Within DFT-PBEsol, alpha-tellurium(IV) oxide (space group P41212) (-1.2% strain applied along the [110] axis) is found to have an ε(0) of 25.9. Experimentally, unstrained TeO2 (P41212) has a static permittivity of 23.4 (single crystal, 298 K).
Zr4Cu4HgGe (space group Cmmm) was studied in DFT-PBE, where its N(E) within ~0.2 eV of EF equals 0.771 states/eV per atom.